Calculated properties

[PBEsol] ScNi2Ge2 [I4/mmm], on the lattice of ScNi2Si2: mean nearest-neighbour distance = 2.383 Å, mean bond length between the Ge site and its 5 nearest neighbours = 2.262 Å
[PBEsol] Al₂AgCuCo₄ [#65], +4.5% (001) biaxial strain: computed Eg = 0.0 eV
[SevenNet-0 (machine-learned potential)] Zn2BiSbO6 [R-3]: elastic tensor component C44 = 44.57 GPa, Poisson's ratio (Voigt–Reuss–Hill average) = 0.351, isotropic aggregate VP = 5.206 km s⁻¹, speed of sound (shear waves, polycrystal) = 2.496 km s⁻¹, θD from the mean sound velocity = 350.9 K
[AM05] ZrHfCa₂Sb₄ [#10]: DOS within ~0.2 eV of EF = 0.231 states/eV per atom
[PBEsol] BaAu2O2 [I41/amd]: heat of formation = -1.1 eV per atom
[SevenNet-l3i5 (machine-learned potential)] SrMgC2O6 [R-3], -1% biaxial strain in the (0001) plane: mean atomic volume = 12 Å³/atom
[HSE06] K₃LiS₂ [#115]: heat of formation = -1.1 eV per atom
[HSE06] AlRhCo₂ [#123]: DOS within ~0.2 eV of EF = 0.364 states/eV per atom, near-EF spin polarization = -44.25 %, maximum atom-resolved spin moment = 2.061 μB
[rev-vdW-DF2] Pt₂SeS [#69]: minimum optical phonon frequency ω_min at the Γ point (imaginary modes negative) = 62.27 1/cm
[HSE06] TiGe₂ [#139], at the lattice parameters of MoGe₂: computed Eg = 0.0 eV [experimental value: unstrained TiGe2 (Fddd): band gap 0 eV (metallic, no gap)]
[PBEsol] W3Ta [Pmm2] (remark: doubtful): DOS within ~0.2 eV of EF = 0.689 states/eV per atom
[HSE06] Al₄AsSb₃ [#160]: mean atomic volume = 28 Å³/atom